First-principles data

formula & space group & system & theory & remark & result \\
\hline
Au$_2$Cd$_3$Ir & No. 123 & on the lattice of Mg3IrAu2 & PBEsol & - & N(E) within ~0.2 eV of E$_F$ 0.264 states/eV per atom; unscreened plasma energy averaged over polarisation directions 6.170 eV; in-plane Drude plasma frequency 6.331 eV; ω$_p$ ∥ c 5.834 eV; direction-averaged resistivity scaling figure of merit (ρ$_{0λ}$) 12.83 10⁻¹⁶ Ω m²; (ρλ)_ab 11.86 10⁻¹⁶ Ω m² \\
AgNi$_2$PdSn$_2$ & No. 65 & +2.4% biaxial strain in the (100) plane & HSE06 & without LO-TO splitting & maximum zone-center phonon frequency (no LO-TO splitting) 224 1/cm \\
IST & No. 71 & on the lattice of Sc3SbTe2 & r2SCAN+D3(BJ)+SOC & - & N(E) within ~0.2 eV of E$_F$ 0.250 states/eV per atom \\
Ba$_2$O$_6$SnTa & No. 123 & at 8 GPa & r²SCAN & - & calculated VBM–CBM gap 0.0 eV \\
Al$_5$As$_2$Sb$_3$ & No. 119 & +2% biaxial strain in the (001) plane & HSE06 & - & calculated direct band gap 1.322 eV \\
AgBS$_2$ & No. 122 & - & M06-HF & - & calculated VBM–CBM gap 7.9 eV \\
CGeSiSn & No. 156 & - & PBEsol & - & N(E) within ~0.2 eV of E$_F$ 0.069 states/eV per atom \\
Cd$_2$HgMgS$_4$ & No. 121 & +0.5% biaxial strain in the (001) plane & r²SCAN & - & ε$_{zz}$ (z normal to the (001) plane) -0.738 % \\
KNaO$_4$Se & No. 82 & - & HSE06 & - & calculated direct band gap 5.876 eV \\
GaOTi$_2$ & No. 160 & - & r²SCAN & without LO-TO splitting & maximum zone-center phonon frequency (no LO-TO splitting) 509 1/cm \\
CdS$_2$Zn & No. 115 & -0.8% uniaxial strain along [001] & r²SCAN & - & cell length a 3.970 Å; length of lattice vector c 5.664 Å; volumetric mass density 4.500 g/cc; mean distance to the closest neighbouring atom 2.398 Å; d$_{min}$(Zn–first shell) 2.354 Å; largest Zn–ligand distance in the first coordination shell 2.354 Å \\
CdMnTe$_2$ & No. 25 & - & MACE-MPA-0 (machine-learned potential) & not the ground state; without LO-TO splitting & maximum zone-center phonon frequency (no LO-TO splitting) 177 1/cm \\